Calculated properties

4H-SiC in P63mc, P on Si's site next to a vacancy of Si, 4H polytype, charge -3, Cs symmetry, local vibrational mode: the highest of 3 found about its light atoms, mainly a stretch of C-P | r2SCAN meta-GGA (remark: the defect has a further local mode, which wasn't calculated) | kinetic energy distribution (KED) fraction for one carbon atom 1.69 Å from the defect's phosphorus: 0.66 | proportion of the vibrational mode's kinetic energy localised on the phosphorus of the defect: 0.11